## amorphous oxide with a metal composition of In:Ga:Zn = 1:3:2, Ga atom (bonded to 4 O at 1.82 to 1.86 Å) (the 2nd highest in coupling of 3 such), non-defective cell, melt-quench realization 7
r²SCAN with semicore states results
remark: such values missed their lab check; a learned potential made the glass
quadrupole coupling C_Q of ⁷¹Ga: -13.8 MHz

## Cp(ads) → cyclo[CCHCHCHCH](ads) + H(ads) on the Mo(321) surface
optB88-vdW//rev-vdW-DF2 results
remark: not checked against measurements
reaction energy (each species adsorbed separately): -0.29 eV

## α-AlF3 (01-12) surface with one additional AlF3 unit on it, ligand transfer F* + AlCl(CH3)2 → CH3* + AlFCl(CH3), which hands CH3 to the added Al atom (originally bonded to 5 F; already with 2 CH3 in place of as many F), A = 1.92 nm² per surface cell
RPBE//r²SCAN+rVV10 results
remark: not checked against measurements; other bonds change too
reaction energy (from the separated reactants to the separated products): 0.20 eV
reaction energy (from the separated reactants to the adsorbed products, before desorption): -0.41 eV
desorption energy of the gaseous product: 0.61 eV

## bare tungsten(110), reaction [CH3S]* + Hf(NMe2)4 → NMe2* + [CH3S]Hf(NMe2)3 (Hf(NMe2)4 = tetrakis(dimethylamido)hafnium) at a full inhibitor layer of methanethiol (bound by MeSH → CH3S* + ½ H2; 8.1 per nm²), slab cell with a surface area of 1.48 nm²
rev-vdW-DF2//r²SCAN+rVV10 results
remark: not checked against measurements; from a constrained structure, not a true saddle
transition-state energy (relative to the separated reactants): 4.78 eV
activation barrier (from the adsorbed state): 5.41 eV